Calculated properties

Within r2SCAN, C replacing O (C_O) in monoclinic O2Zr (space group P21/c) (threefold-coordinated O site, -2 charge state) is found to have a displacement of C from the lattice site of 0.25 Å.